Simulation summary

BaCaBiBr in R-3m, neutral Bi vacancy, 32-atom cell by r²SCAN+D4 -> net spin moment of the cell 1 μB, largest spin moment on one atom 0.053 μB
pyrite-type MgSe2 in Pa-3, I substituting for Se, 1 in 16 by PBEsol+D3 -> net spin moment of the cell 1 μB, largest spin moment on one atom 0.261 μB
K2CaSnO4 (potassium calcium tin oxide) in P2/m, neutral Sn monovacancy, periodic cell with 32 atoms by PBEsol -> net spin moment of the cell 4 μB, largest spin moment on one atom 0.612 μB
corundum-type In2O3 in R-3c, Pd substituting for In, 1 in 12 by PBEsol -> net spin moment of the cell 0.920 μB, largest spin moment on one atom 0.493 μB
Al2NP in P3m1, neutral N vacancy (site 1 of 2), 32-atom cell by HSE06 (remark: doubtful) -> net spin moment of the cell 0.500 μB, largest spin moment on one atom 0.038 μB
C6Cd2N6Os in P-31m, neutral Cd monovacancy, periodic cell with 30 atoms by LDA -> net spin moment of the cell 1.998 μB, largest spin moment on one atom 0.521 μB
antiferrodistortive strontium titanium trioxide, Ag-for-Ti substitution, 1 out of 8 by PBEsol (remark: doubtful) -> net spin moment of the cell 0.110 μB, largest spin moment on one atom 0.038 μB
nickel(IV) fluoride in P-1, O-for-F substitution (3-fold site), 1 out of 28 by N12 -> net spin moment of the cell 13 μB, largest spin moment on one atom 1.622 μB